Calculated properties

According to PBE, a (11-20) slab of Ge1 Sn1 Te2 (R3m, no. 160) (10.7 Å thick film) (remark: doubtful: it includes the strain energy of another functional's geometry) has a surface energy σ of 0.25 J/m^2.
At the PET-OMAD-S (machine-learned potential) level, a (110) slab of zincblende cadmium telluride (F-43m, no. 216) (13.9 Å thick film) shows a surface energy σ of 0.26 J/m^2.
According to r²SCAN, a (11-20) slab of Au1 Bi1 Cu1 Sn1 (P3m1, no. 156) (8.9 Å thick film) (remark: doubtful: it includes the strain energy of another functional's geometry) has a surface energy σ of 0.62 J/m^2.
According to r2SCAN+D3(BJ), a (11-20) slab of Mg2 S1 Se1 (P3m1, no. 156) (8.3 Å thick film) (remark: doubtful: it includes the strain energy of another functional's geometry) has a surface energy σ of 0.65 J/m^2.
According to r²SCAN, a (100) slab of hafnium oxide (P4_2/nmc, no. 137) (9.0 Å thick film) (remark: doubtful: it includes the strain energy of another functional's geometry) has a surface energy σ of 1.79 J/m^2.
At the PBE level, the (11-20) surface of Ni2SSe (P-6m2) (7.1 Å film) shows a surface energy σ of 0.16 J/m^2.
At the MACE-MPA-0+D3(BJ) (machine-learned potential) level, a (001) slab of yttrium tantalate (P2_1, no. 4) (5.3 Å thick film) shows a surface energy σ of 2.23 J/m^2.
According to PBEsol, a (110) slab of Ge2 Si2 Ta1 Ti1 (F222, no. 22) (8.4 Å thick film) has a surface energy σ of 2.33 J/m^2.
At the PET-MAD-S 1.6 (machine-learned potential) level, a (001) slab of Ge1 Pd1 Pt1 Si1 (P2_1/m, no. 11) (6.1 Å thick film) shows a surface energy σ of 1.07 J/m^2.
At the r²SCAN level, a (11-20) slab of high-pressure rhombohedral KO3Cl (17.1 Å thick film) shows a surface energy σ of 0.18 J/m^2.
At the PBE level, the (010) surface of Be3ZnSTeSe2 (Cm) (15.2 Å film) shows a surface energy σ of 0.56 J/m^2.
According to PBE, a (111) slab of L12 NbZn3 (9.1 Å thick film) has a surface energy σ of 1.81 J/m^2.
At the MACE-MPA-0 (machine-learned potential) level, the (100) surface of tetragonal SrHfO3 (I4/mcm) (5.7 Å film) shows a surface energy σ of 1.04 J/m^2.
According to PBE, a (110) slab of hafnium silicate (I4_1/amd, no. 141) (4.7 Å thick film) has a surface energy σ of 1.20 J/m^2.
According to PET-OMat-S (machine-learned potential), a (010) slab of Fe1 Ge2 Ni1 (Pmn2_1, no. 31) (16.4 Å thick film) has a surface energy σ of 1.82 J/m^2.
According to PBE, a (001) slab of B20 cobalt monosilicide (8.9 Å thick film) has a surface energy σ of 1.91 J/m^2.
According to PET-OMat-S (machine-learned potential), a (11-20) slab of δ-tungsten mononitride (9.9 Å thick film) has a surface energy σ of 1.76 J/m^2.
At the PBEsol level, the (110) surface of Mg2CeLa (Fm-3m) (5.4 Å film) shows a surface energy σ of 0.82 J/m^2.
At the SevenNet-0 (machine-learned potential) level, a (010) slab of copper germanium selenide (Cc, no. 9) (17.6 Å thick film) shows a surface energy σ of 0.28 J/m^2.
According to PET-MAD-S 1.6 (machine-learned potential), the (010) surface of Cd2HgSTe2 (Imm2) (8.9 Å film) has a surface energy σ of 0.25 J/m^2.
According to MACE-MPA-0 (machine-learned potential), a (11-20) slab of Al2 As1 P1 (R3m, no. 160) (13.8 Å thick film) has a surface energy σ of 0.71 J/m^2.
At the rigid-ion Morse (force field) level, a (001) slab of monoclinic zirconia (5.3 Å thick film) shows a surface energy σ of 2.24 J/m^2. As measured, ZrO2 (monoclinic, P21/c) has a mean surface energy of 2.9 J/m² (surface enthalpy, hydrated surface, averaged over facets, calorimetry on nanoparticles).
At the PBEsol level, a (110) slab of Ge1 Ni1 Si1 (F-43m, no. 216) (3.9 Å thick film) shows a surface energy σ of 1.20 J/m^2.
At the revPBE+D3(BJ) level, a (10-10) slab of wurtzite gallium nitride (8.4 Å thick film) (remark: doubtful: it includes the strain energy of another functional's geometry) shows a surface energy σ of 2.20 J/m^2.
According to PBE, a (001) slab of SC16 gallium arsenide (7.1 Å thick film) has a surface energy σ of 0.21 J/m^2. In experiments on GaAs (zinc-blende, F-43m), the surface energy is 0.86 J/m² ((110) face).
According to PBEsol, a (11-20) slab of Cd2 Se1 Te1 (P3m1, no. 156) (6.6 Å thick film) (remark: doubtful: it includes the strain energy of another functional's geometry) has a surface energy σ of 0.27 J/m^2.
At the SevenNet-0 (machine-learned potential) level, a (110) slab of C2 Ta1 V1 (P4/mmm, no. 123) (10.9 Å thick film) shows a surface energy σ of 1.37 J/m^2.
According to PET-OMAD-S (machine-learned potential), a (001) slab of Nb1 P1 S1 (Immm, no. 71) (11.9 Å thick film) has a surface energy σ of 1.42 J/m^2.
According to MACE-MPA-0 (machine-learned potential), the (001) surface of TaNO (C2/m) (12.8 Å film) has a surface energy σ of 0.97 J/m^2.
At the MACE-MPA-0 (machine-learned potential) level, a (010) slab of Sb4 Se3 Te3 (C2/m, no. 12) (6.2 Å thick film) shows a surface energy σ of 0.30 J/m^2.
At the PET-OMAD-S+D3(BJ) (machine-learned potential) level, a (10-10) slab of wurtzite zinc sulfide (P6_3mc, no. 186) (6.6 Å thick film) shows a surface energy σ of 0.72 J/m^2.
According to LDA, a (010) slab of O4 Ti1 W1 (Cmmm, no. 65) (3.5 Å thick film) (remark: doubtful: it includes the strain energy of another functional's geometry) has a surface energy σ of 1.31 J/m^2.